DFT results

When the (100) surface of SrMgGe (space group Pnma) (3.9 Å film) is calculated with PBEsol (remark: doubtful), the work function is 3.06 eV.
When Ga substituting for Si (5-fold site) in La2Pt4SnSi3 (space group C222) (1 in 9) is calculated with HSE06, the energy of substitution is 0.04 eV.
We ran rev-vdW-DF2 on a neutral H interstitial defect in PdPtSb₂ (space group P3̄m1, no. 164) (36-atom cell) and found that its average DOS within approximately ±0.4 eV of the Fermi level is 0.491 states/eV per atom.
We ran BEEF-vdW on a vanadium-on-Ru substitution in B2 RuAl (space group Pm3̄m, no. 221) (1 in 16) and found that its average DOS within approximately ±0.4 eV of the Fermi level is 0.664 states/eV per atom.